First-principles data

tetragonal InBAs$_2$ (P$\bar{4}$m2, No. 115), +4.5% biaxial strain in the (001) plane, other dimensions held / PET-OMAD-S (machine-learned potential) (remark: without LO-TO splitting) / highest optical phonon frequency at Γ: 522 cm⁻¹